We ran r²SCAN on a Zn atom (bonded to 4 O; 3.60 Å from the defect) at an O vacancy holding one H (charge -1; as H on metal; the missing O was bonded to 2 Ga and 1 Zn; nearest metals Zn at 1.6 Å, Ga at 1.8 Å, Ga at 1.9 Å, Zn at 3.2 Å and In at 3.3 Å) in InGaZnO$_{4}$ (amorphous) (remark: not checked against measurements; a learned potential made the glass; it may ionize in a larger cell; metals trap two of the electrons, and in HSE06 such forms are almost never as stable as charge +1; without the cell's charged background, about 0.2 eV higher per unit of positive charge; with the core hole its sign may differ) and found that its initial-state chemical shift of the Zn 1s binding energy from its mean in the defect-free film is 0.06 eV and its defect-induced initial-state shift in the Zn 1s binding energy of the same atom is 0.13 eV.